Simulation summary

Q: What does LDA give for the TaPt(110) surface in P4/nmm (9.4 Å thick)?
A: The D(E) averaged from about 0.2 eV below to about 0.2 eV above E_F is 0.778 states/eV per atom.

Task: estimate the LDA result for the Sc2Pd3Au4(100) surface in C2/m (8.6 Å thick).
Answer: D(E) averaged from about 0.2 eV below to about 0.2 eV above E_F 0.604 states/eV per atom

Q: What does PBEsol give for the ZrCoSi(010) surface in Pnma (3.8 Å thick)?
A: The D(E) averaged from about 0.2 eV below to about 0.2 eV above E_F is 1.098 states/eV per atom.

Task: estimate the PBEsol result for the Cu5Ge(100) surface in Cmmm (5.5 Å thick) (remark: doubtful).
Answer: D(E) averaged from about 0.2 eV below to about 0.2 eV above E_F 0.462 states/eV per atom

Q: What does r2SCAN give for AgRu in R-3m?
A: The D(E) averaged from about 0.2 eV below to about 0.2 eV above E_F is 1.304 states/eV per atom and the average Fermi velocity is 3.744 10⁵ m/s.

Task: estimate the r2SCAN result for the Zr3Fe(100) surface in Cmcm (4.9 Å thick).
Answer: D(E) averaged from about 0.2 eV below to about 0.2 eV above E_F 0.815 states/eV per atom, degree of spin polarisation around E_F -40.60 % and largest atomic spin magnetic moment 2.514 μ_B

Task: estimate the HSE12s+SOC result for the NbW3(110) surface in Fm-3m (6.7 Å thick).
Answer: D(E) averaged from about 0.2 eV below to about 0.2 eV above E_F 0.728 states/eV per atom

Q: What does PBEsol give for the Ti5Ru4Ga(110) surface in P4/mmm (4.3 Å thick)?
A: The D(E) averaged from about 0.2 eV below to about 0.2 eV above E_F is 0.898 states/eV per atom.

Task: estimate the BLYP result for a (110)-oriented film of LaCu2SnSb (approximately 9 Å in thickness, {100}-oriented in the parent tetragonal frame, silver in place of the outermost copper) (remark: doubtful).
Answer: D(E) averaged from about 0.2 eV below to about 0.2 eV above E_F 0.421 states/eV per atom

Task: estimate the HSE12s result for the WTi2VC4(11-20) surface in R3m (7.5 Å thick).
Answer: D(E) averaged from about 0.2 eV below to about 0.2 eV above E_F 0.256 states/eV per atom

Q: What does HSE12 give for the Au4Ag5In(100) surface in C2/m (21.7 Å thick) (remark: doubtful)?
A: The D(E) averaged from about 0.2 eV below to about 0.2 eV above E_F is 0.197 states/eV per atom.

Q: What does r2SCAN give for the (110) surface of ErTl in Pm-3m (5.3 Å film) (remark: doubtful)?
A: The D(E) averaged from about 0.2 eV below to about 0.2 eV above E_F is 3.137 states/eV per atom.

Task: estimate the PBEsol result for the ScAu2Zn(110) surface in Fm-3m (4.6 Å thick).
Answer: D(E) averaged from about 0.2 eV below to about 0.2 eV above E_F 0.622 states/eV per atom

Task: estimate the PBEsol result for a (001)-oriented film of La2Rh2Zn (thickness ≈ 12 Å, indices referred to the ordered cell, Pt substituted for the outermost Rh).
Answer: D(E) averaged from about 0.2 eV below to about 0.2 eV above E_F 0.760 states/eV per atom

Task: estimate the r2SCAN result for a (10-11) film of Mg8Ag6Sn (about 13 Å thick (on the ordered crystal's own axes), with Zn for the outermost Ag).
Answer: D(E) averaged from about 0.2 eV below to about 0.2 eV above E_F 0.401 states/eV per atom

Task: estimate the LDA result for the (001) surface of Rh4Ni in Immm (19.7 Å film).
Answer: D(E) averaged from about 0.2 eV below to about 0.2 eV above E_F 1.739 states/eV per atom

Task: estimate the HSE12s result for the Hf3Zr2CN4(110) surface in I4/mmm (9.1 Å thick).
Answer: D(E) averaged from about 0.2 eV below to about 0.2 eV above E_F 0.273 states/eV per atom

Task: estimate the HSE06 result for the Ti3FeRh2(110) surface in P4/mmm (4.1 Å thick) (remark: doubtful).
Answer: D(E) averaged from about 0.2 eV below to about 0.2 eV above E_F 0.559 states/eV per atom

Q: What does HISS give for the CrPtNi3(100) surface in C2/m (19.0 Å thick)?
A: The D(E) averaged from about 0.2 eV below to about 0.2 eV above E_F is 0.626 states/eV per atom.

Task: estimate the PBEsol result for Pt2Cu in I4/mmm.
Answer: D(E) averaged from about 0.2 eV below to about 0.2 eV above E_F 1.216 states/eV per atom and average Fermi velocity 3.533 10⁵ m/s

Task: estimate the r2SCAN result for a (10-11)-oriented film of Ta5Nb2Ni6 (thickness ≈ 8 Å, indices referred to the ordered cell, Mo substituted for the outermost Nb).
Answer: D(E) averaged from about 0.2 eV below to about 0.2 eV above E_F 1.018 states/eV per atom

Task: estimate the PBEsol result for the (110) surface of ScSbSe in P4/nmm (8.0 Å film).
Answer: D(E) averaged from about 0.2 eV below to about 0.2 eV above E_F 0.633 states/eV per atom

Q: What does LDA give for a two-dimensional (2D) nanosheet of WVS4 in Pmma (layer count 2)?
A: The D(E) averaged from about 0.2 eV below to about 0.2 eV above E_F is 0.504 states/eV per atom.

Task: estimate the optB88-vdW result for Hf2NbGa in P4/mmm.
Answer: D(E) averaged from about 0.2 eV below to about 0.2 eV above E_F 0.991 states/eV per atom and average Fermi velocity 3.691 10⁵ m/s